[r2SCAN ΔSCF on r2SCAN+rVV10 geometries] HfO2 (amorphous, 6.7 surface F per nm²), F atom (bonded to Hf of the surface) of reacted HF (split into F (on Hf) and H (on O)), areal coverage of 0.84 per square nanometer (remark: not checked against measurements; one small patch, and a learned potential made the glass; the surface is metastable, as it has a lower form; other products may be lower): F 1s binding energy shift relative to F bonded to H in gas-phase HF = -4.91 eV, ΔBE_initial(F 1s) vs. F bonded to H in HF(g) = -1.35 eV, screening contribution to the F 1s binding energy shift with respect to F bound to H in gaseous HF = -3.56 eV